Calculated properties

At the GGA-PBEsol level, trigonal NaAgBaFeV₂O₈ (space group P3m1, No. 156) (+2% biaxial strain in the (0001) plane, other dimensions held) shows an energy relative to the unstrained cell of 7.335 meV/atom and a mean in-plane stress, positive in tension of 4.789 GPa.